Computed values

DFT (PBEsol) predicts that AgCoLaSi2 in No. 119 has an E_form of -0.52 eV/atom.

DFT (PBEsol) predicts that ZrTi2SrO6 in No. 123 (external pressure of 12 GPa) has a volumetric change of -5.300 %.